Calculated properties

tetradymite-type Sb2SeTe2 in #166, 2D sheet, number of layers: 1 | r2SCAN+D3(BJ) | electron affinity 4.13 eV
ordered PbSe0.2Te0.8 in #166 | DFT (PBEsol) | elastic constant C33 66.27 GPa | elastic constant C44 45.84 GPa | Poisson's ratio (Hill average) 0.252 | longitudinal speed of sound in a polycrystal 3.161 km/s | transverse speed of sound in a polycrystal 1.820 km/s | elastic Debye temperature 188.8 K